Computed values

crystal  space group  case  method  result
SnCuBa  P4/nmm, no. 129  -  DFT-r2SCAN  product of resistivity and electron mean free path along the c direction 332.8 10⁻¹⁶ Ω m²
Mo$_3$Ta$_2$  I4/mmm, no. 139  -  DFT-PBEsol  V/N 16.1 Å3/atom
Zn$_2$Mg$_2$BeTe$_5$  R3m, no. 160  uniaxial strain ε = +2.4% along [1$\bar{1}$00]  DFT-PBEsol  lowest Γ-point phonon frequency excluding acoustic modes (imaginary reported as negative) 24.58 1/cm; ε$_∞$ (isotropic average) 7.301; long-wavelength index of refraction (isotropic average) 2.702
SiB  R3m, no. 160  -  DFT-r2SCAN  density ρ 3.176 g/cm3; average nearest-neighbor distance 1.943 Å; a 2.961 Å; lattice parameter c 16.07 Å; mean distance between the Si site and its first-shell neighbors 2.299 Å